DFT results

According to PBEsol, a (110)-oriented tetragonal Nb₅In surface in P4/mmm, No. 123 (slab thickness = 9.6 Å) has a surface energy γ of 2.11 J/m2.
According to WC, the (110) surface of WSnS3Te in Imm2 (10.5 Å film) (remark: doubtful: it includes the strain energy of another functional's geometry) has a surface energy γ of 0.31 J/m2.